First-principles data

| crystal | space group | method | remark | result |
|---|---|---|---|---|
| CsTbGeBr$_6$ | No. 149 | r²SCAN+rVV10 | - | V/N 39.7 Å3/atom |
| BaMg4Ga | Pmma | r2SCAN | - | elastic stiffness C44 28.0 GPa; elastic stiffness C55 10.4 GPa; elastic stiffness C66 40.4 GPa |
| La$_2$YFeBi | No. 123 | r²SCAN+rVV10 | metallic, and in good metals electrons carry most of the heat | ratio of bulk to shear moduli (K/G) 1.53; speed of longitudinal sound waves 3.80 km/s; sound velocity v$_T$ (shear mode) 2.24 km/s; average sound speed v$_{avg}$ 2.49 km/s; Debye temperature θ$_D$ 245 K; amorphous limit of the lattice thermal conductivity 0.50 W m⁻¹ K⁻¹ |
| CaCu$_2$GaS$_4$ | No. 121 | r2SCAN | - | magnetic moment 0.00 μ_B/atom |
| LaY2Ni | Cmcm | r2SCAN | - | Drude plasma energy ħΩ_p 2.50 eV; rms band velocity at the Fermi level 2.69 ×10⁵ m/s; electrical resistivity times electron MFP 22.8 ×10⁻¹⁶ Ω m²; minimum plasma frequency 2.27 eV; max. plasma freq. 2.81 eV; ρ$_{0λ}$ along the best axis 19.0 ×10⁻¹⁶ Ω m² |
| CaLaMgAg | No. 216 | r2SCAN | - | Drude plasma energy ħΩ_p 3.17 eV; rms band velocity at the Fermi level 4.24 ×10⁵ m/s; electrical resistivity times electron MFP 22.0 ×10⁻¹⁶ Ω m² |
| K3Tl3SnBr8 | R-3m | r²SCAN+rVV10 | - | effective mass of electrons in the (001) plane 0.84 m0; electron effective mass along c 0.48 m0 |
| alpha-Pb$_2$BiVO$_6$ | - | r²SCAN+rVV10 | - | formation energy per atom -1.84 eV atom⁻¹ |
| FrRbAg$_2$Te$_2$ | No. 164 | r²SCAN+rVV10 | - | effective mass of electrons in the (001) plane 0.088 m0; electron effective mass along c 0.35 m0 |
| YZn$_{13}$ | No. 226 | r2SCAN | - | elastic stiffness C11 172 GPa; elastic stiffness C12 58.3 GPa; elastic stiffness C44 35.4 GPa |
| LiMoOsAl | F-43m | r2SCAN | - | N(E$_F$) including spin-orbit coupling 0.08 per eV per atom |
| MnPtZnGa | No. 119 | r2SCAN | - | avg. Im ε$_{inter}$ for λ from 800 to 2500 nm 31 |
| Th$_6$Mn$_{23}$ | No. 225 | r2SCAN | - | μ$_{0M}$ 0.65 T; degree of spin polarisation at the Fermi energy 2 % |
| GaNbO$_4$ | No. 12 | r2SCAN | - | effective mass of holes in the b direction 1.3 m0; valence-band hole effective mass at an angle of 5° to a 14 m0; effective mass of holes at 5° to the ab-plane normal 20 m0 |
| Ba$_2$ScZrS$_6$ | No. 14 | r²SCAN+rVV10 | - | Bader volume averaged over Ba sites 26.8 Å3; Bader volume averaged over Sc sites 9.7 Å3; Bader volume averaged over Zr sites 12.0 Å3; Bader volume averaged over S sites 28.8 Å3 |
| La$_6$GeP$_2$S$_3$ | No. 12 | r²SCAN+rVV10 | metallic, and in good metals electrons carry most of the heat | ratio of bulk to shear moduli (K/G) 1.71; speed of longitudinal sound waves 5.03 km/s; sound velocity v$_T$ (shear mode) 2.88 km/s; average sound speed v$_{avg}$ 3.20 km/s; Debye temperature θ$_D$ 317 K; amorphous limit of the lattice thermal conductivity 0.67 W m⁻¹ K⁻¹ |
| Y2FePt4Ge3 | P-4m2 | r2SCAN | - | Y 4d partial density of states at the Fermi level per eV per Y atom 0.44; Fe 3d partial density of states at the Fermi level per eV per Fe atom 0.27; Pt 5d partial density of states at the Fermi level per eV per Pt atom 0.37; Ge 4s partial density of states at the Fermi level per eV per Ge atom 0.019; Ge 4p partial density of states at the Fermi level per eV per Ge atom 0.30 |
| Ba$_8$Bi$_3$PBr$_4$ | No. 166 | r²SCAN+rVV10 | - | mean Bader charge on barium atoms 1.35 e; mean Bader charge on bismuth atoms -1.78 e; mean Bader charge on phosphorus atoms -1.93 e; mean Bader charge on bromine atoms -0.87 e |
| K3CeU2S6 | C2/m | r²SCAN+rVV10 | - | per-atom electron population of the occupied K(3p) states 6.0; barycentre of the filled part of the K 3p band referenced to the valence band edge E$_v$ -14.99 eV; per-atom electron population of the occupied Ce(5d) states 1.8; per-atom electron population of the occupied Ce(4f) states 1.2; barycentre of the filled part of the Ce 4f band referenced to the valence band edge E$_v$ -0.47 eV; per-atom electron population of the occupied U(6d) states 2.0 |
| Ba$_5$Sr$_4$Ca$_4$ | No. 8 | r2SCAN | - | μ$_{0M}$ 0.013 T; degree of spin polarisation at the Fermi energy 4 % |
| La$_3$Pd$_4$Zn$_4$ | No. 12 | r2SCAN | - | La 5d partial density of states at the Fermi level per eV per La atom 1.07; La 4f partial density of states at the Fermi level per eV per La atom 0.12; Pd 4d partial density of states at the Fermi level per eV per Pd atom 0.14; Zn 3d partial density of states at the Fermi level per eV per Zn atom 0.009 |
| Na$_2$Ba$_4$Mo$_2$O$_{11}$ | No. 38 | r2SCAN | - | VB1–VB2 splitting 0.00 eV |
| Ba$_3$IrC$_4$ | No. 12 | r2SCAN | - | reflectance at a wavelength of 450 nm 34 %; reflectance at a wavelength of 550 nm 36 %; reflectance at a wavelength of 633 nm 35 %; reflectance at a wavelength of 650 nm 35 % |
| CrMn4Co10Si5 | R-3m | r2SCAN | - | μ$_{0M}$ 1.28 T; degree of spin polarisation at the Fermi energy 100 % |